Task: estimate the LAK on r2SCAN geometries result for a Ga atom (bonded to 5 O; to 6 O without the defect; 2.34 Å from the defect) at an O vacancy (charge 0; the missing O was bonded to 1 In and 3 Ga; nearest metals In at 1.8 Å, Ga at 1.9 Å, Ga at 2.3 Å, Ga at 2.3 Å and Ga at 3.2 Å) in a-InGaO (In:Ga = 1:2) (remark: such values missed their lab check; a learned potential made the glass).
Answer: C_Q (e²qQ/h) of ⁷¹Ga -22.4 MHz

Q: What does DD-r2SCAN give for the H interstitial paired with a N substitutional on O in monoclinic hafnium dioxide (lowest-energy structure taken separately for each charge) (remark: the pair may not be bound; not checked against measurements)?
A: The relaxation volume ΔV_rel of the -2 charge state, Fermi energy at the valence band edge is 8.1 Å3, the relaxation volume ΔV_rel of the -2 charge state, Fermi energy at the conduction band edge is 5.6 Å3, the formation energy shift per percent of tensile biaxial (001) strain, q = -2, at EF = EV is -137 meV/% and the dE^f/dε under [100] uniaxial tension, charge state -2, EF = EV is -154 meV/%.

Task: estimate the LDA on r2SCAN+rVV10 geometries result for an isolated slab with 6 metal-atom layers built from bulk ferroelectric Pca21 ZrO2 in the (100) orientation (polar axis along c, in-plane lattice parameters relaxed, areas refer to the as-cut cell, clean surfaces) (remark: not checked against measurements; the film left that phase as it relaxed, and what it became depends on the search).
Answer: slab energy in excess of the bulk crystal divided by the total area of both surfaces 1.290 J m⁻², energy difference E − Em (m: bulk monoclinic P21/c phase) 385.5 meV per cation and absolute value of the vacuum-level discontinuity across the film 0.00 eV

Q: What does DFT (r2SCAN) give for an O atom (bonded to 1 In and 3 Zn; 2.98 Å from the defect) at an O vacancy (charge +2; the missing O was bonded to 1 In, 1 Ga and 1 Zn; nearest metals Zn at 2.3 Å, Zn at 2.8 Å, Ga at 3.0 Å, Ga at 3.0 Å and In at 3.2 Å) in melt-quenched amorphous InGaZnO4 (quench rate 3 K/ps) (remark: such values missed their lab check; a learned potential made the glass)?
A: The nuclear quadrupole coupling constant C_Q of ¹⁷O is -2.95 MHz and the EFG asymmetry parameter η is 0.61.

Q: What does hybrid DFT (HSE06) give for the C interstitial in alpha-quartz silicon(IV) oxide [#154] (charge -1, spin 1/2, about C1 symmetry, nucleus: O with 1 C at 1.33 Å and 1 Si at 1.84 Å, part of the defect, 1.33 Å from the atom with the most spin)?
A: The ¹⁷O Fermi contact term is -36.0 MHz, the anisotropic ¹⁷O hyperfine coupling constant b (A∥ = a + 2b) is -37.2 MHz, the spin-up minus spin-down electron count in the atom's Voronoi cell is 0.206 electrons, the PAW-sphere s spin population of the atom is 0.005 electrons and the atomic p spin population ρp (PAW sphere) is 0.167 electrons.

Task: estimate the r2SCAN+rVV10 result for the reaction SiMe2(tBu)(NMe2) → C8H20NSi* + H* (by C-H scission; SiMe2(tBu)(NMe2) = (tert-butyl)(dimethylamino)dimethylsilane) on Ru(0001) (clean surface) (cell footprint 1.01 nm²) (remark: not checked against measurements).
Answer: ΔE_rxn (separated reactants → adsorbed products, surface annealed) -2.22 eV

Task: estimate the RPBE//r2SCAN+rVV10 result for the reaction RuO3(OH)* + H2 → RuHO3* + H2O on TiN(111), with a full layer of O in the places of the next N, and H on one O in three, carrying the product of O-H* + RuO4 → O* and (RuO4·H)* (cell footprint 0.93 nm²) (remark: not checked against measurements; the reference surface relaxed to a lower form).
Answer: E(adsorbed products) − E(separated reactants) -0.67 eV, reaction energy from the separated reactants to the separated products 0.06 eV and desorption energy of the gaseous by-product 0.73 eV

Task: estimate the TASK result for V_O near the m-ZrO2(001)/a-SiO2 interface (0.6 Å from interface 1 in a-SiO2, coordinated by 1 Si and 1 Zr) (remark: one site in one model; a metastable level in HSE06; the same calculation in HSE06 missed its lab check).
Answer: ε(+2/+1) − E_VBM (monoclinic ZrO2) 4.17 eV and ε(+1/0) − E_VBM (monoclinic ZrO2) 3.27 eV

Q: What does RPBE//rev-vdW-DF2 give for cubic Ti4P3 [#220] (remark: not checked against measurements)?
A: The ΔGf(200 °C) in the harmonic approximation, relative to solid Ti and black P is -1.118 eV per atom, the ΔGf(300 °C) in the harmonic approximation, relative to solid Ti and black P is -1.113 eV per atom and the ΔGf(400 °C) in the harmonic approximation, relative to solid Ti and black P is -1.109 eV per atom.

Q: What does ωB97X-D3(BJ) give for gaseous RuO2(OH)⁺ (singlet, cation of: hydroxodioxoruthenium)?
A: The zero-point energy is 0.524 eV, the lowest vibrational frequency in the harmonic approximation is 172 1/cm and the largest harmonic wavenumber is 3726 1/cm.

Task: estimate the harmonic transition-state theory on r2SCAN+rVV10//rev-vdW-DF2 result for AlH3(N(CH3)3)* → AlH2(N(CH3)3)* + H* on Al/Ir-terminated IrAl(110) (remark: the same calculation in rev-vdW-DF2 missed its lab check on barriers; a bond is so stretched that an adsorbate may be little more than its pieces; it probably has a faster way to split).
Answer: log10(k_rev/s⁻¹) at 300 °C, per site at unit coverages 10.3

Task: estimate the RPBE ΔSCF on r2SCAN+rVV10 geometries result for a Ru atom (in C8H8O2Ru; bonded to 6 C, and to 3 Cu of the surface) of reacted tricarbonyl(1,3-cyclohexadiene)ruthenium (split into C8H8O2Ru (on Cu) and CO (on Cu)) on bare Cu(111) slab (adsorption density 1.14 nm⁻²) (remark: not checked against measurements; other products may be lower; less sure for a transition metal in a compound).
Answer: core-level Ru 3d5/2 binding-energy shift (relative to Ru bonded to 7 C in gaseous Ru(chd)(CO)3, after adding the adsorbate-free surface's work function) -2.15 eV

Task: estimate the r2SCAN+rVV10 result for GaEt3 adsorbed on bare NiSi(010), in the setting Pnma, whose b is the shortest axis (coverage 0.89 × 10¹⁴ cm⁻², molecular state) (remark: partly dissociated, with a bond stretched by over 18%; the thin slab distorts; the surface is metastable, as it has a lower form; at best metastable, as a reacted form is lower in r2SCAN+rVV10).
Answer: substrate deformation energy E_def,sub 0.30 eV, adsorbate distortion energy 1.78 eV, interaction term of the adsorption energy, with adsorbate and surface in their deformed geometries -3.65 eV and E_ads,nl (nonlocal dispersion part of the adsorption energy) -0.70 eV

Q: What does RPBE ΔSCF on r2SCAN+rVV10 geometries give for a Xe atom (bonded to Mo of the surface) of reacted XeF2 (split into Xe (on Mo) and 2 × F (on Mo)) on bare Mo(110) (coverage 0.89 per nm²) (remark: not checked against measurements; other products may be lower)?
A: The Xe 3d5/2 binding energy shift relative to Xe bonded to 2 F in gas-phase XeF2, with the work function of the adsorbate-free surface added is -4.43 eV.

Task: estimate the DFT (r2SCAN) result for orthorhombic TaRuB [#51] (relaxed using the r2SCAN functional, b the shortest axis and a the longest).
Answer: ballistic conductance per unit area across the (001) plane 0.211 ×10¹⁵ S/m², ballistic conductance per unit area across the (100) plane 0.413 ×10¹⁵ S/m², ballistic conductance per unit area across the (010) plane 0.887 ×10¹⁵ S/m², ballistic conductance per unit area across the (110) plane 0.861 ×10¹⁵ S/m², ballistic conductance per unit area across the (101) plane 0.286 ×10¹⁵ S/m² and ballistic conductance per unit area across the (011) plane 0.797 ×10¹⁵ S/m²

Q: What does ωB97M-V without VV10//ωB97X-D3(BJ) give for gaseous CO (name: carbon monoxide)?
A: The molecular dipole moment is 0.07 D.

Task: estimate the LAK on r2SCAN geometries result for an O atom (bonded to 1 Ga and 2 Zn; 3.04 Å from the defect) at an O vacancy holding two H (charge +2; as one H on metal and a hydroxyl; the missing O was bonded to 2 Ga and 1 Zn; nearest metals Ga at 1.8 Å, Ga at 1.9 Å, Zn at 2.1 Å, Ga at 2.5 Å and Ga at 3.7 Å) in a-In–Ga–Zn–O with cation ratio In:Ga:Zn = 2:1:1 (remark: such values missed their lab check; a learned potential made the glass).
Answer: nuclear quadrupole coupling constant C_Q of ¹⁷O 5.03 MHz

Task: estimate the rev-vdW-DF2 result for the reaction Rh(acac)(CO)2* + O* → Rh(CH3C(O)CHC(CH2)O)(CO)2* + OH* on Rh(111) (acac: acetylacetonate) (remark: this method missed its lab check; the barrier may be too low, as DFT didn't follow the whole path).
Answer: activation barrier with respect to the separately adsorbed reactants 0.93 eV

Q: What does rev-vdW-DF2 give for the reaction Ru(EtCp)2* → Ru(EtCp)* + (EtCp)* on Al-terminated RuAl(100) (remark: this method puts whole depositions too far uphill)?
A: The energy change of the surface reaction, each species adsorbed on its own is -1.85 eV.

Q: What does RPBE//r2SCAN+rVV10 give for H2 adsorbed on Co(0001) (clean surface) (cell footprint 0.84 nm²) (remark: not checked against measurements)?
A: The energy change on adsorption of the intact molecule (negative if bound) is -0.01 eV.

Task: estimate the rev-vdW-DF2 result for Se-site Hf in free-standing 2H-WSe2 single layer (remark: a lower bound, as the guest's own compounds aren't counted; not checked against measurements).
Answer: W-rich formation energy for charge state q = 0, with hafnium supplied from its hcp metal 2.15 eV and Se-rich formation energy for charge state q = 0, with hafnium supplied from its hcp metal 2.89 eV

Q: What does r2SCAN + T-matrix and Boltzmann transport give for Ni on Si's site in diamond cubic Si [Fd-3m] (neutral) (remark: this method missed its lab check; the change in the bonds probably reaches beyond the atoms calculated; rough, as it's largely extrapolated to long waves; rough, as its electronic state depends on the k-points; rough, as an atom is too loosely held to be harmonic)?
A: The 300 K lattice thermal conductivity at a defect density of 1E21 cm-3 is 8.81 W/m·K.

Task: estimate the rev-vdW-DF2 result for an ordered monolayer of the carboxylic acid C9H18O2 (R-COOH → RCOO* + H*, R = octyl, H* on a surface anion) on adsorbate-free α-Al2O3(0001) (grafting density 2.56 molecules/nm², 1 per simulation cell) (remark: this kind of calculation missed its lab check; such changes were mostly too negative).
Answer: work function change upon coating (vacuum level shift, no band bending) -1.21 eV

Task: estimate the DFT (r2SCAN) result for the asymmetric 48.6° grain boundary (2 -5 0)/(-14 -1 8) (Σ87) in fcc Ir (remark: not checked against measurements).
Answer: grain boundary energy per unit area 2 J m⁻²

Task: estimate the r2SCAN + T-matrix and Boltzmann transport result for the H interstitial in gallium mononitride (direction-averaged, q = -1, n_def = 1e20 cm⁻³, carrier-phonon scattering not included) (remark: this method missed its lab check on dopants that give free carriers; the defect's scattering is probably a little low).
Answer: phononic thermal conductivity kph at 200 K 238 W/m·K, phononic thermal conductivity kph at 400 K 121 W/m·K and phononic thermal conductivity kph at 600 K 82.8 W/m·K

Q: What does DFT (r2SCAN) give for a freestanding 0.72-nm-thick (100)-oriented thin film of cubic nickel monoaluminide [#221] (conduction along [010] at 300 K, 5 layers of atoms, each face ending in aluminum) (remark: not checked against measurements; a slightly lower magnetic state may exist)?
A: The ballistic conductance per unit width at E − EF = -0.2 eV is 8.95 G₀/nm, the ballistic conductance per unit width at E − EF = -0.1 eV is 9.65 G₀/nm, the ballistic conductance per unit width at E − EF = +0.1 eV is 12.0 G₀/nm and the ballistic conductance per unit width at E − EF = +0.2 eV is 12.3 G₀/nm.

Q: What does DFT (r2SCAN) give for Ti diffusion via vacancies in tetragonal ditungsten nitride [#141] (replacing tungsten, with a tungsten-site vacancy as its partner) (remark: not checked against measurements; may be off by 1 eV or more, as the host rearranges round the W vacancy; the host's order may not be its lowest; the ideal crystal is unstable in this method)?
A: The vacancy–solute binding energy, positive for attraction is 1.32 eV.

Task: estimate the transition-state theory on rev-vdW-DF2//r2SCAN+rVV10 (no better than guessing on published processes) result for the initial uptake of bis(cyclopentadienyl)cobalt after the inhibitor (dimethylamino)trimethylsilane (100 Pa; a full layer wherever it stays) on clean Cu(111) surface versus an a-SiO2 surface with 4.1 OH groups per nm² (under 10 Pa of precursor) (remark: this method missed its lab check on sticking probabilities; first steps on ideal surfaces, not a film's selectivity; one patch of a glass that a learned potential made; the slab has a lower form; this approach missed its lab check on selectivity; uptake on Cu(111) may be too high; uptake on SiO2 is rough).
Answer: log10 of the relative uptake rate on Cu(111) versus SiO2 at 150 °C 32.2 and log10 of the relative uptake rate on Cu(111) versus SiO2 at 250 °C 25.8

Task: estimate the RPBE-D3//r2SCAN+rVV10 result for H2S on the SrO-terminated, hydroxylated tetragonal SrTiO3(001) surface (3.3 nm⁻² OH bridging two Sr atoms, 3.3 nm⁻² lattice OH) (coverage 0.83 per nm², reacted: split into SH (on Sr) and H (on O), 1 S-H bond opened) (remark: not checked against measurements; the real surface's reconstruction is left out; the surface is metastable, as it has a lower form; other products may be lower).
Answer: reactive chemisorption energy, gas-phase reference (negative = exothermic) -1.22 eV

Q: What does DFT (r2SCAN) give for interstitial O near the interface of amorphous HfO2 on amorphous SiO2 (0.7 Å into the amorphous SiO2 from interface 2, bonded to 1 Hf + 1 Si at charge 0, bonded to 2 Hf + 1 Si at charge -2) (remark: one site in one model; a metastable level in HSE06; the defect moves or rebonds away from this site; its depth differs with its charge; the same calculation in HSE06 missed its lab check)?
A: The (0/-1) charge transition level above the a-HfO2 VBM is 1.17 eV.

Task: estimate the optB88-vdW//rev-vdW-DF2 result for adsorbed CH3Br on Si-terminated TaSi2(10-12) (remark: the same calculation in rev-vdW-DF2 missed its lab check).
Answer: ΔE_ads (negative for stable adsorption) -0.46 eV and formation energy relative to CH4(g), HBr(g) and H2(g) 0.27 eV

Q: What does HSE06-D3//r2SCAN+rVV10 give for HfCl4 adsorbed on fluorinated hexagonal La2O3(0001), with 15.0 F per nm² (coverage 0.83 × 10¹⁴ cm⁻², molecular state) (remark: not checked against measurements; one of several forms of this termination; the surface is metastable, as it has a lower form; a bond of the surface opens)?
A: The binding energy to the surface (negative if bound) is -2.11 eV.